polar orthorhombic (Pca21) ZrO2 with Y on 12.5% of the cation sites and compensating vacancies on 3.12% of the O sites, with the dopants filling adjacent cation planes in turn, normal to the polar phase's c axis, stress-free, Zr28Y4O62 cell, single domain, axis 1 the long one and 3 along the polarization as counted from fluorite by r²SCAN+rVV10 (remark: not checked against measurements; the polar phase is strongly distorted) -> elastic tensor component C44 62 GPa, elastic tensor component C55 58 GPa, elastic tensor component C66 78 GPa